r2SCAN predicts that B1 Cl3 Eu3 N2 [C2, no. 5] has a mean atomic volume of 22.7 Å³ per atom.
r2SCAN predicts that CeGa6 [P4/nbm] has a max. atomic moment of 1.00 μB and an absolute spin polarisation at the Fermi level of 0.0 %.
r2SCAN predicts that CrTiS2 [P21/m] has a theoretical VBM–CBM gap of 0.00 eV.
r2SCAN+rVV10 gives Cl1 F5 Sc2 [Pm, no. 6] a density ρ of 2.42 g/cc and an E_coh per atom of 5.70 eV per atom.
r2SCAN predicts that Ir7 Si6 U4 [Im3̄m, no. 229] has a mean atomic volume of 16.9 Å³ per atom.
r2SCAN+rVV10 predicts that Cl1 F3 Si1 [P2₁, no. 4] has a lattice energy (E_latt) of 39.4 kJ/mol and a lattice energy without dispersion correction of 15.1 kJ/mol.
r2SCAN+U gives Ba2 F12 Na2 V3 [R3, no. 146] a formation energy of -3.31 eV per atom.
r2SCAN+U predicts that Co2OF3 [P21] has a max. atomic moment of 2.81 μB, a magnetization of 0.00 T and a min(E_non-FM) − EFM of -118 meV per magnetic atom.
r2SCAN+rVV10 gives Br6 Hf1 Rb2 [P3̄m1, no. 164] a mean atomic volume of 32.5 Å³ per atom.
r2SCAN+rVV10 gives Cl6 Ir1 Rb2 [Fm3̄m, no. 225] a net magnetization of 0.11 μB per atom.
rev-vdW-DF2 gives OsN2Br2 [Fmm2] a density ρ of 5.68 g/cc and an energy relative to the most stable decomposition products of 505 meV/atom.
HSE06 under pressure (with r2SCAN's cells and pressures) predicts that F6 Hg1 Pb1 [P312, no. 149] has a HSE06 volume deformation potential of the minimum direct band gap of -0.27 eV.
r2SCAN gives I1 Na5 O6 [C2/m, no. 12] an O₂ release energy of 3.17 eV per molecule and a first-step weight loss due to O₂ release of 18.9 %.
Measurements on As1 Fe1 (MnP type, Pnma) find an ordered moment of 0.5 μB (for Fe, double-helical magnetic order). r2SCAN predicts that As1 Fe1 [P6₃/mmc, no. 194] has a max. atomic moment of 2.51 μB, a magnetization of 0.00 T, an absolute spin polarisation at the Fermi level of 0.0 % and a min(E_non-FM) − EFM of -63 meV per magnetic atom.
r2SCAN+rVV10 gives HgPt2I6 [P21/c] a formation energy of -0.18 eV per atom.
r2SCAN predicts that Co4Be3Si [Im-3m] has a formation energy of -0.36 eV per atom.
HSE06 predicts that Os3Si4As3 [Im-3m] has a theoretical minimum direct band gap of 1.45 eV.
PBE predicts that orthorhombic antiperovskite Ca₃PN has a formation energy of -1.06 eV per atom.
r2SCAN predicts that BaThAt6 [P1] (no spin) has a theoretical minimum direct band gap of 2.84 eV.
PBE predicts that Au1 Rb1 Se1 [Cmcm, no. 63] has a density ρ of 5.63 g/cc, an energy relative to the most stable decomposition products of -43 meV/atom and an E_coh per atom of 2.91 eV per atom.
r2SCAN+U predicts that Ag1 Br6 K2 Mn1 [P2₁/c, no. 14] has a formation energy of -1.28 eV per atom.
r2SCAN predicts that C2 Na1 Sc2 Ta1 [P6₃/mmc, no. 194] (no spin) has a formation energy of -0.55 eV per atom.
PBE gives CaBrCl [P2/m] a density ρ of 2.45 g/cc, an energy relative to the most stable decomposition products of 5 meV/atom and an E_coh per atom of 3.83 eV per atom.
DD-RSH-CAM, with the vacuum from r2SCAN gives the (11-20) surface of La3BN4 [R-3c] (against: water) an ionisation energy (DD-RSH-CAM) of 3.08 eV and a depth of the DD-RSH-CAM conduction band minimum below the vacuum level of 0.86 eV.